Computed values

Compound & System & Method & Remark & Result \\
\hline
bare Mo(110) surface & ordered monolayer of the thiol C6H5F9S (R-SH → RS* + ½ H2, R = 1H,1H,2H,2H-perfluorohexyl), 2.86 molecules per nm², 1 per cell & BEEF-vdW on rev-vdW-DF2 geometries & not checked against measurements & grafting energy per molecule from the vapour onto the ungrafted surface (favourable when negative) -2.68 eV; surface work function prior to functionalisation 4.79 eV \\
clean Pt(111) surface & etch step CHF3(g) → CHF2 (on 1 Pt) + F (on 1 Pt) (CHF3 breaking its C-F bond), 1.07 nm² cell & r2SCAN+rVV10 & not checked against measurements; its electronic state is in doubt & intrinsic barrier from the adsorbed state 2.18 eV; transition-state energy vs. reactants at infinite separation 1.88 eV; barrier height for the reverse reaction 1.75 eV; overall activation barrier (maximum energy increase from any state to a subsequent one) 2.18 eV \\